- LiBiSeTe(100) surface (No. 31), 6.7 Å thick: GGA-PBEsol E_vac − E_CBM 4.26 eV
- 1T-niobium(IV) selenide (No. 164): PBE+D3(BJ) D(E) averaged from about 0.4 eV below to about 0.4 eV above EF 0.517 states/eV per atom
- copper gallium aluminum oxide Cu2GaAlO4 (No. 164), neutral vacancy on the Ga sublattice, supercell of 32 atoms: r²SCAN total magnetic moment per cell 3 μB, maximum local spin moment 0.235 μB
- Mg2Cd2HgTe3Se2 (No. 5): GGA-PBEsol max. Γ phonon freq. (computed cell) 273.9 cm^-1, Mg2Cd2HgTe5–Mg2Cd2HgSe5 mixing energy (C2 endmembers as reference) 20.52 meV per atom
- fcc iridium(001) surface, 15.3 Å thick: GGA-PBEsol E_surf 3.25 J/m^2
- ordered SnS0.5Se1.5 (No. 11): PET-OMat-S+D3(BJ) (machine-learned potential) incompressibility 37 GPa
- HfSeTe (No. 156), Br incorporated on the Se sublattice, substitution level 1/9: PBE+D3(BJ) cell length a 3.797 Å, lattice constant c 6.393 Å, mean distance between the dopant and its 3 nearest neighbours 2.796 Å, lattice volume change on a per-atom basis 0.594 %
- aluminum tin oxide Al4SnO8 (No. 12), neutral vacancy on the O sublattice (next to 1 Al), pure-element reservoirs, 26-atom supercell: GGA-PBEsol formation energy E_f 4.89 eV
- Bi2Sb2S3TeSe2 (No. 6): SevenNet-0+D3(BJ) (machine-learned potential) V/N 26.4 Å³ per atom
- LiGaTe2 (P-4m2): PET-OMat-S (machine-learned potential) max. Γ phonon freq. (computed cell) 332.5 cm^-1
- Al2Si2O7 (C2/c), (001) surface, 4.4 Å film: rigid-ion Morse (force field) E_surf 2.35 J/m^2
- Ga2NP (P3m1), (11-20) surface, 3.5 Å film: r²SCAN valence band maximum below the vacuum level 5.71 eV
- WMoSe3Te (No. 26), freestanding sheet, N = 2 layers: GLLB-SC calculated VBM–CBM gap 1.41 eV
- cobalt platinum palladium silicide Co2PtPdSi2 (No. 115), Cu incorporated on the Co sublattice (site 2 of 2), x_Cu = 25%: GGA-PBEsol D(E) averaged from about 0.4 eV below to about 0.4 eV above EF 0.329 states/eV per atom
- ordered Cs0.5Rb0.5H (No. 123): r2SCAN+D3(BJ) V/N 29.0 Å³ per atom
- WMoGeSi3 (No. 99): BLYP D(E) averaged from about 0.4 eV below to about 0.4 eV above EF 0.139 states/eV per atom
- HfS2, Sb substituting for S in a sheet, 12.5% Sb: GGA-PBE thickness between the outermost atoms 3.532 Å, mean distance between the dopant and its 3 nearest neighbours 2.983 Å, relative change in area per atom -0.797 %
- Heusler ScCu2In (Fm-3m), (110) surface, 4.5 Å film: MACE-MPA-0 (machine-learned potential) E_surf 1.09 J/m^2
- NbWSSe3 (No. 156), Bi incorporated on the Se sublattice (site 2 of 3), x_Bi = 8.33%: r2SCAN+D3(BJ) cell length a 3.347 Å, lattice constant c 12.91 Å, mean distance between the dopant and its 3 nearest neighbours 2.913 Å, lattice volume change on a per-atom basis 1.344 %
- La3YAl4O12 (Im-3m): GGA-PBEsol V/N 10.5 Å³ per atom
- intermetallic TiFe(110) surface (No. 221), 8.2 Å thick: r²SCAN D(E) averaged from about 0.2 eV below to about 0.2 eV above EF 0.781 states/eV per atom
- hexagonal nickel monosulfide(11-20) surface, 3.4 Å thick: GGA-PBEsol electron work function 5.01 eV
- ordered Ta0.5Nb0.5P (No. 187): LAK D(E) averaged from about 0.4 eV below to about 0.4 eV above EF 0.170 states/eV per atom
- ordered Mg0.5Zn0.5Te(11-20) surface (No. 160), 4.4 Å thick: GGA-PBEsol E_surf 0.29 J/m^2